| Formula | System | Functional | Remark | 12 eV total electron ionisation (EI) cross-section [Å²] | 15 eV total electron ionisation (EI) cross-section [Å²] | 20 eV total electron ionisation (EI) cross-section [Å²] | 30 eV total electron ionisation (EI) cross-section [Å²] | 50 eV total electron ionisation (EI) cross-section [Å²] | 70 eV total electron ionisation (EI) cross-section [Å²] |
|---|---|---|---|---|---|---|---|---|---|
| gaseous CF2=CH | name: 2,2-difluorovinyl radical | binary-encounter-Bethe (BEB) theory on Hartree-Fock orbitals with an ωB97M-V threshold | not checked against measurements | 0.0752 | 0.399 | 0.995 | 2.56 | 4.34 | 5.05 |
| gaseous Al(iBu)Cl2 | name: dichloro(isobutyl)aluminium | binary-encounter-Bethe (BEB) theory on Hartree-Fock orbitals with an ωB97M-V threshold | not checked against measurements | 0.230 | 1.84 | 6.36 | 12.7 | 17.9 | 18.9 |
| gaseous InCl2(NH2) | name: amidodichloroindium | binary-encounter-Bethe (BEB) theory on Hartree-Fock orbitals with an ωB97M-V threshold | not checked against measurements | 0.196 | 1.58 | 4.42 | 8.10 | 11.4 | 12.1 |
| gaseous LaCl2(NCO) | name: dichloro(isocyanato)lanthanum | binary-encounter-Bethe (BEB) theory on Hartree-Fock orbitals with an ωB97M-V threshold | not checked against measurements; Hartree-Fock's electronic state may differ from DFT's | 0.142 | 1.99 | 5.31 | 9.80 | 13.8 | 14.8 |
| gaseous TaO2Cl | name: chlorodioxotantalum | binary-encounter-Bethe (BEB) theory on Hartree-Fock orbitals with an ωB97M-V threshold | not checked against measurements; Hartree-Fock's electronic state may differ from DFT's | 0.0855 | 0.745 | 2.95 | 5.96 | 8.63 | 9.44 |
| gaseous SO2Cl | name: chlorodioxosulfur | binary-encounter-Bethe (BEB) theory on Hartree-Fock orbitals with an ωB97M-V threshold | not checked against measurements | 0.0398 | 0.336 | 1.64 | 4.13 | 6.58 | 7.39 |
| gaseous AlMe2Cl | name: chlorodimethylaluminium (DMAC) | binary-encounter-Bethe (BEB) theory on Hartree-Fock orbitals with an ωB97M-V threshold | not checked against measurements | 0.259 | 1.40 | 4.50 | 8.47 | 11.5 | 12.0 |
| gaseous AlH3(C2H4) | name: (ethylene)trihydridoaluminium | binary-encounter-Bethe (BEB) theory on Hartree-Fock orbitals with an ωB97M-V threshold | not checked against measurements | 0.610 | 1.97 | 4.34 | 7.43 | 9.50 | 9.65 |
| gaseous (CH2SiH2)3 | name: 1,3,5-trisilacyclohexane | binary-encounter-Bethe (BEB) theory on Hartree-Fock orbitals with an ωB97M-V threshold | not checked against measurements | 0.499 | 2.71 | 7.38 | 13.9 | 18.6 | 19.1 |
| gaseous HfCl3(OH) | name: trichloro(hydroxo)hafnium | binary-encounter-Bethe (BEB) theory on Hartree-Fock orbitals with an ωB97M-V threshold | not checked against measurements; Hartree-Fock's electronic state may differ from DFT's | 0.0359 | 1.21 | 4.72 | 9.33 | 13.1 | 14.0 |
| gaseous SiF(OH) | name: fluoro(hydroxo)silicon | binary-encounter-Bethe (BEB) theory on Hartree-Fock orbitals with an ωB97M-V threshold | not checked against measurements | 0.216 | 0.645 | 1.56 | 3.25 | 4.77 | 5.26 |
| gaseous TaCl5(NH3) | name: amminepentachlorotantalum | binary-encounter-Bethe (BEB) theory on Hartree-Fock orbitals with an ωB97M-V threshold | not checked against measurements; its ionization threshold is unsure; Hartree-Fock's electronic state may differ from DFT's | 0.160 | 2.11 | 7.30 | 14.4 | 20.2 | 21.4 |
| gaseous AsOF | name: fluorooxoarsenic | binary-encounter-Bethe (BEB) theory on Hartree-Fock orbitals with an ωB97M-V threshold | not checked against measurements | 0.0262 | 0.359 | 1.26 | 2.93 | 4.56 | 5.13 |
| gaseous SiMe(OH)3 | name: trihydroxy(methyl)silane | binary-encounter-Bethe (BEB) theory on Hartree-Fock orbitals with an ωB97M-V threshold | not checked against measurements | 0.0700 | 0.474 | 2.41 | 5.82 | 9.07 | 10.1 |
| gaseous CH3CF2CH3 | name: 2,2-difluoropropane | binary-encounter-Bethe (BEB) theory on Hartree-Fock orbitals with an ωB97M-V threshold | not checked against measurements | 0.000253 | 0.194 | 1.51 | 4.36 | 7.35 | 8.41 |
| gaseous OsF4 | name: osmium tetrafluoride | binary-encounter-Bethe (BEB) theory on Hartree-Fock orbitals with an ωB97M-V threshold | not checked against measurements; Hartree-Fock's electronic state may differ from DFT's; a ground state's spin is unsure | 0.00531 | 0.0759 | 0.637 | 2.94 | 5.60 | 6.80 |
| gaseous TeO2Br | name: bromodioxotellurium | binary-encounter-Bethe (BEB) theory on Hartree-Fock orbitals with an ωB97M-V threshold | not checked against measurements; its ionization threshold is unsure | 0.157 | 1.15 | 3.28 | 6.36 | 9.02 | 9.69 |
| gaseous BaCl2 | name: barium dichloride | binary-encounter-Bethe (BEB) theory on Hartree-Fock orbitals with an ωB97M-V threshold | not checked against measurements; too low, as an outer core shell is left out | 1.30 | 3.80 | 6.87 | 10.0 | 11.9 | 11.7 |
| gaseous ZrCl3(OAc) | name: (acetato)trichlorozirconium | binary-encounter-Bethe (BEB) theory on Hartree-Fock orbitals with an ωB97M-V threshold | not checked against measurements; Hartree-Fock's electronic state may differ from DFT's | 0.0747 | 1.42 | 5.48 | 11.5 | 16.9 | 18.3 |
| gaseous CuCl | name: copper monochloride | binary-encounter-Bethe (BEB) theory on Hartree-Fock orbitals with an ωB97M-V threshold | not checked against measurements; Hartree-Fock's electronic state may differ from DFT's | 0.533 | 1.44 | 2.89 | 4.71 | 6.29 | 6.72 |
| gaseous AlH2(OEt) | name: ethoxodihydridoaluminium | binary-encounter-Bethe (BEB) theory on Hartree-Fock orbitals with an ωB97M-V threshold | not checked against measurements | 0.240 | 1.21 | 3.57 | 7.01 | 9.80 | 10.4 |
| gaseous WCl5(OiPr) | name: pentachloro(isopropoxo)tungsten | binary-encounter-Bethe (BEB) theory on Hartree-Fock orbitals with an ωB97M-V threshold | not checked against measurements; Hartree-Fock's electronic state may differ from DFT's | 0.542 | 2.86 | 9.14 | 18.2 | 26.0 | 27.7 |
| gaseous SiMe3(NCO) | name: (isocyanato)trimethylsilane | binary-encounter-Bethe (BEB) theory on Hartree-Fock orbitals with an ωB97M-V threshold | not checked against measurements | 0.354 | 1.28 | 4.55 | 9.73 | 14.3 | 15.4 |
| gaseous ZrCl3(NSi2H6) | name: trichloro(disilylamido)zirconium | binary-encounter-Bethe (BEB) theory on Hartree-Fock orbitals with an ωB97M-V threshold | not checked against measurements; Hartree-Fock's electronic state may differ from DFT's | 0.215 | 2.08 | 7.56 | 14.9 | 20.6 | 21.7 |